First-principles data

With RPBE, we obtain for a single Mo adatom on Fe(100) a nearest-neighbor Fe distance at the saddle point of the minimum-barrier hop of 2.16 Å, an adatom z coordinate at the saddle point of the easiest hop, with the clean surface's topmost atom at z = 0 of 1.04 Å, a Bader charge in the transition state (TS) of the easiest hop of 0.13 e and an adatom local spin magnetic moment, magnitude, by Hirshfeld analysis at the saddle of the minimum-barrier hop of 1.49 μ_B.